Compound  Space group  Functional  Result
Li2Ge2O5  Ccc2  r²SCAN  density 3.52 g/cm³; decomposition energy (negative if stable) 26 meV/atom; atomization energy per atom 4.79 eV per atom
BaTe2O5  P2/c  G0W0@r²SCAN (with r²SCAN's spin-orbit coupling added)  calculated Eg^dir (G0W0+SOC) 4.86 eV; calculated ΔEg (direct minus fundamental, SOC-corrected G0W0) 0.07 eV
KNa2B3O6  P21/c  r²SCAN  volume per atom 12 Å³/atom
Sn2SICl  Pnma  r²SCAN  formation enthalpy -0.7 eV per atom
In2SeS2  I41md  an optimally tuned hybrid (PBE-based)  tuned amount of Fock exchange in the short range 34.6 %; ⟨r²⟩ − ⟨r⟩² of the Wannier function used for tuning 2.30 Å²
Ba2ZnSb2  Ibam  HSE06  calculated band gap 0.8 eV
RbCdAs  P6_3/mmc  r²SCAN+rVV10  magnetic moment per atom 0.0 μ_B/atom
CsBOS  R3m  DD-r²SCANH with spin-orbit coupling  calculated band gap 4.7 eV